A H atom occupying a F lattice site (HF) (site 1 of 2) in tetragonal Cd$_{4}$OF$_{6}$ (space group P4$_{2}$/nmc) (substituted fraction x = 1/24) was studied in r2SCAN+rVV10, where its substitution energy equals 4.25 eV.

Within optB88-vdW, a Pt atom occupying an Ir lattice site (PtIr) in rhombohedral SrRu$_{2}$IrGa$_{4}$ (space group R-3m) (substituted fraction x = 1/4) (remark: doubtful: it includes the strain energy of another functional's geometry) is found to have a substitution energy of -0.39 eV.